Calculated properties

- bixbyite In2O3, Ga atom occupying an In lattice site paired with a Si atom occupying an In lattice site, in its lowest form at each charge: HSE (remark: not checked against measurements) algebraically smallest eigenvalue of Pij, the elastic dipole tensor, in the +1 charge state with EF at the valence-band edge (positive if the crystal expands) -21.9 eV, elastic dipole tensor, middle principal component, q = +1, EF at VBM, positive if the defect expands the lattice -21.1 eV, most positive principal value of the elastic dipole tensor for charge state +1, Fermi level pinned at the VBM (positive for an expansive defect) -10.9 eV
- rearranged form of bare monoclinic ZrO2(001), after replacing 8.4 O per nm² by S, 1.07 nm² cell: r2SCAN+rVV10 (remark: a rebuilt layer, which a real surface needn't reach; from a provisional projection) average Zr-O back-bond ICOHP before surface modification (bonds that stay intact, surface Zr that receives 2 added S) -3.82 eV, ⟨ICOHP⟩ of intact Zr–O backbonds, after modification, surface Zr with 2 added S -3.79 eV
- monoclinic HfO2, Y atom occupying a Hf lattice site paired with Cu in an interstitial position, charge +1, spin 1/2, about C1 symmetry, nucleus: Cu with 4 O at 1.90 to 1.92 Å and 2 Hf at 2.55 Å, part of the defect and with the most spin: DD-PBE0 on HSE06 geometries spin density integrated over the atom's Voronoi cell 0.620 electrons
- gaseous GeHMeCl, name: chlorohydrido(methyl)germanium: G0W0@ωB97X-D3(BJ)//ωB97X-D3(BJ) (remark: not checked against measurements) electron binding energy of occupied level 13, numbered downward from the highest with degenerate levels taken together 24.8 eV
- RuO2 (ruthenium oxide) (space group #136), rutile-type structure, in shear on (010) along [001], other stresses relaxed: GGA-PBEsol shear stress (true) at 21% applied shear strain 23.5 GPa, shear stress (true) at 24.5% applied shear strain 26.7 GPa, shear stress (true) at 25.5% applied shear strain 27.6 GPa
- gaseous BMe2(acac), name: (acetylacetonato)dimethylborane: ωB97M-V without VV10//ωB97X-D3(BJ) μ_tot 4.66 D
- Si2N2O (space group Cmc21), Sc on Si's site, charge 0, spin 1/2, about C1 symmetry, nucleus: Sc with 1 O at 1.87 Å and 4 N at 1.98 to 2.86 Å, part of the defect, 2.19 Å from the atom with the most spin: HSE (remark: not checked against measurements) nuclear quadrupole coupling constant of ⁴⁵Sc -53.3 MHz, nuclear quadrupole coupling asymmetry η 0.74
- hexagonal La2O3 (space group #164), Y atom occupying a La lattice site paired with a Zr atom occupying a La lattice site, charge 0, spin 1/2, about Cs symmetry, nucleus: La with 7 O at 2.34 to 2.77 Å, 6.46 Å from the atom with the most spin, mean of 2 alike: HSE (remark: this charge is never the stable one) spin density integrated over the atom's Voronoi cell 0.004 electrons, d-projected spin magnetization within the atom's PAW sphere 0.002 electrons, Nf↑ − Nf↓ in the atom's PAW sphere 0.001 electrons
- Pb_Cu substitutional defect at the Σ5(310)[001] STGB in fcc Cu, one Pb atom per 0.20 nm² of boundary, pulled along its normal at 0 K with the lateral lattice held, 40-site bicrystal 3.6 Å across at its narrowest with boundaries 12 Å apart, strain counted from the clean bicrystal's length: r²SCAN (remark: not fully relaxed) largest void radius r_void to the nearest atomic center at ε = 24% 2.9 Å, greatest lateral slip between neighboring atoms at 24% applied strain 2.9 Å
- the aqueous oxidation of the Si-H bond of SiH(GeH3)2-H (a cluster model of SiGe) by peracetic acid with HF, 3 further explicit waters, etchant at 1 mol/L, its parts already together, one-step oxidation: ωB97M-V/SMD//B3LYP-D4 (remark: this method missed its lab check; the change with temperature is unreliable) overall free-energy barrier ΔG‡ (80 °C, largest climb from the reactants or any earlier minimum) 152.2 kJ/mol, log10 k (Eyring, per bond, k in s⁻¹, 80 °C, 1 M preassociated etchant) -9.6
- SiH3CH3 on Si-terminated CoSi2(111) with 3.4 acac nm⁻² preadsorbed, 1.49 nm² cell, acac: acetylacetonate: r2SCAN+rVV10//rev-vdW-DF2 (remark: the same calculation in rev-vdW-DF2 missed its lab check on clean surfaces; the surface itself rearranges; the layer has a lower arrangement that the search missed; the clean surface's cell may differ in width) change in adsorption energy relative to the clean surface (positive = weaker binding) -0.69 eV
- low-density amorphous InGaZnO4 (5.24 g/cm³) with one O atom replaced by F, at an O site originally bonded to Ga at 1.86 Å, Ga at 1.90 Å, Zn at 2.03 Å, Zn at 2.27 Å: HISS (remark: a learned potential made the glass; not checked against measurements; one site in one model; one of its charges may have a lower form; the ion has left its site, so it's more like an interstitial near a neutral vacancy; includes a lasting rearrangement of the glass) (+/-) charge transition level below the CBM -0.19 eV
- SiHCl3(a) → SiCl3(a) + H(a) on the Rh(100) facet: RPBE//rev-vdW-DF2 (remark: not checked against measurements) reaction energy at infinite separation of the adsorbed species -1.75 eV
- a-In–Ga–Zn–O with cation ratio In:Ga:Zn = 2:1:1, In atom (neighbours O at 2.08, 2.13, 2.32, 2.37 and 2.49 Å; H at 1.77 Å; nearest metal In at 3.27 Å; 1.77 Å from the defect) at an O vacancy with one H 2.6 Å away (charge -1; as H on metal; the missing O was bonded to 3 In; the metals nearest to the vacant site are In at 1.7 Å, In at 1.8 Å, In at 2.3 Å, In at 3.1 Å and Ga at 3.4 Å): r2SCAN ΔSCF (remark: not checked against measurements; a learned potential made the glass; it may ionize in a larger cell; metals trap two of the electrons, and in HSE06 such forms are almost never as stable as charge +1; without the cell's charged background, about 0.2 eV higher per unit of positive charge) indium 3d core-level binding energy minus its mean value in the film without defects -0.17 eV
- zinc-blende ZnS (space group #216), Mo atom occupying a Zn lattice site: r2SCAN with HSE06 band edges (remark: a further charge may be stable) highest thermodynamically stable charge state 2 e
- aniline adsorbed on GaN(10-10), with one NH2 on each top Ga and one H on each top N, coverage 1.01 per nm², intact: r2SCAN+rVV10 shortest H···N hydrogen-bond distance in N-H···N, adsorbate as donor 1.96 Å, largest-magnitude change in N-H bond length on adsorption (signed) 0.020 Å
- α-cristobalite SiO2(101) with 4.9 single silanols per nm², reaction Ge-O-H* + Sn(NMe2)4 → Ge-O-Sn(NMe2)3* + HNMe2 (next cycle's ligand exchange; following O-H* + GeCl4 → O-GeCl3* + HCl and then O-GeCl3* + H2O → O-GeCl2(OH)* + HCl and then O-GeCl2(OH)* + H2O → O-GeCl(OH)2* + HCl and then O-GeCl(OH)2* + H2O → O-Ge(OH)3* + HCl; the grafted Ge is bonded to one O of the surface), 1.63 nm² cell: r2SCAN+rVV10 position of the slab's highest filled level on the vacuum scale prior to the reaction step -8.07 eV, slab LUMO energy relative to vacuum before the reaction step -1.61 eV, change in outward dipole moment per cell from the initial surface to the transition state 0.61 e Å, Hirshfeld charge on the reacting O atom in the transition state -0.30 e
- reaction of HF with Si(OH)3(SiF3) in water to give SiHF3 and SiF(OH)3, undissociated molecules at 1 mol/L in pure water, no explicit solvent: r2SCAN-D4/SMD//B3LYP-D4 (remark: checked against only a few measurements; the continuum hydrates HF too weakly) Gibbs free energy of reaction at 25 °C -170.5 kJ/mol
- amorphous In-Ga oxide (In:Ga = 1:5), Ga atom (bonded to 5 O; 3.85 Å from the defect) at interstitial H (charge -1; as H on metal; nearest metals Ga at 1.5 Å, Ga at 3.0 Å, Ga at 3.0 Å, Ga at 3.2 Å and Ga at 3.3 Å): LAK on r2SCAN geometries (remark: such values missed their lab check; a learned potential made the glass; usually not the lowest form at this charge) ⁷¹Ga quadrupole coupling constant (C_Q) -16.3 MHz
- gas-to-solid reaction forming one TiSi(s) from TiCl4(g) and 3 SiH3CH3(g), with 2 SiCl2(g), 3 H2(g) and 3 CH4(g) as by-products: RPBE//rev-vdW-DF2 (remark: this method missed its lab check, putting depositions too far uphill) reaction energy without zero-point or thermal corrections 2.04 eV, reaction free energy ΔG(T = 200 °C, pi = 1 bar for each gas) -0.21 eV, reaction free energy ΔG(T = 300 °C, pi = 1 bar for each gas) -0.67 eV, reaction free energy ΔG(T = 400 °C, pi = 1 bar for each gas) -1.12 eV
- beta-Si3N4 (space group P63/m), K on Si's site, charge -3, K relaxed off the site, like an interstitial beside a vacancy, no free-carrier scattering, 1e20 defects/cm³, averaged over directions: PBEsol (partly with r2SCAN force constants) + T-matrix and Boltzmann transport (remark: the same calculation in r2SCAN missed its lab check on dopants that give free carriers; the defect's scattering is probably a little low; this method makes the pure crystal's conductivity far too high; rough, as a distortion around the defect is nearly unstable) κL (300 K, boundary MFP 20 nm) 14.2 W/(m K), κL (300 K, boundary MFP 100 nm) 25.3 W/(m K), κL (300 K, boundary MFP 1000 nm) 42.1 W/(m K)
- GaAs (gallium arsenide), Ni atom occupying a Ga lattice site, in its lowest form at each charge: HSE Fermi level above EV at which the stable charge state changes between 0 and -1, for a hydrostatic volume change of -1.5% 0.120 eV, Fermi level above EV at which the stable charge state changes between 0 and -1, for a hydrostatic volume change of +1.5% 0.101 eV, Ev-referenced 0/-1 charge-state transition energy at -2% biaxial strain in the (001) plane, most favourable orientation 0.023 eV, thermodynamic transition level (0/-1) relative to the valence band maximum, uniaxial stress along [110] giving -1% strain, energetically preferred orientation 0.048 eV, thermodynamic transition level (0/-1) relative to the valence band maximum, uniaxial stress along [110] giving +1% strain, energetically preferred orientation 0.046 eV
- water-induced Si–O bond scission in aqueous Si(OH)F2-OSiH3 (a molecular model of SiO2), 1 further explicit water, in pure water, associative path: PBE0-D3(BJ)/SMD//B3LYP-D4 (remark: this method missed its lab check; the change with temperature is unreliable) base-10 logarithm of the per-bond Eyring rate (s⁻¹) in neat water at 80 °C 1.7, base-10 logarithm of the per-bond Eyring rate (s⁻¹) in neat water at 160 °C 2.4
- Si3H8(ads) → SiH3SiHSiH3(ads) + H(ads) on TiSi2(111) (C54 phase, Si termination, I precoverage 5.9 nm⁻²), 1.36 nm² cell: harmonic transition-state theory on rev-vdW-DF2 (remark: this method missed its lab check on clean surfaces' barriers; the surface itself rearranges; the layer rearranges into a higher form than its reference, and a lower one may exist; the layer has a lower arrangement that the search missed) base-10 logarithm of the per-site reverse rate constant in s⁻¹ at 300 °C and unit coverages 3.3